Crystal	System	Theory	Remark	Result
amorphous InGaZnO4	O atom (bonded to 2 In, 1 Ga and 1 Zn; 2.85 Å from the defect) at an O vacancy holding two H (charge 0; as two H on metals; the missing O was bonded to 2 In and 1 Zn; nearest metals In at 2.0 Å, In at 2.4 Å, Zn at 3.2 Å, Ga at 3.3 Å and Ga at 3.6 Å)	LAK on r2SCAN geometries	such values missed their lab check; a learned potential made the glass	quadrupole coupling C_Q of ¹⁷O -2.23 MHz
amorphous In-Ga-Zn oxide (In:Ga:Zn = 3:1:2)	O atom (bonded to 2 In and 1 Zn; 3.20 Å from the defect) at an O vacancy (charge 0; the missing O was bonded to 4 In; nearest metals In at 1.7 Å, In at 2.1 Å, In at 2.2 Å, In at 2.4 Å and Ga at 3.4 Å)	LAK on r2SCAN geometries	such values missed their lab check; a learned potential made the glass; includes a lasting rearrangement of the glass	quadrupole coupling C_Q of ¹⁷O 5.35 MHz
amorphous oxide of In and Ga in the atomic ratio 1:1	O atom (bonded to 2 In and 1 Ga; 3.80 Å from the defect) at an O vacancy holding two H (charge +2; as one H on metal and a hydroxyl; the missing O was bonded to 1 In and 2 Ga; nearest metals Ga at 1.8 Å, Ga at 1.9 Å, In at 2.4 Å, Ga at 3.4 Å and In at 3.8 Å)	LAK on r2SCAN geometries	such values missed their lab check; a learned potential made the glass	quadrupole coupling C_Q of ¹⁷O 4.15 MHz
amorphous In-Ga-Zn oxide (In:Ga:Zn = 2:1:1)	O atom (bonded to 2 In, 1 Ga and 1 Zn at 1.85 to 2.38 Å), defect-free, quenched sample 1	LAK on r2SCAN geometries	such values missed their lab check; a learned potential made the glass	quadrupole coupling C_Q of ¹⁷O 3.09 MHz
a-InGaZnO (In:Ga:Zn = 2:1:3)	O atom (bonded to 2 In and 2 Zn at 1.91 to 2.36 Å), non-defective cell, melt-quench realization 1	r2SCAN	such values missed their lab check; a learned potential made the glass; the sign means little, as η is near 1	quadrupole coupling C_Q of ¹⁷O -1.95 MHz; field-gradient asymmetry η 0.90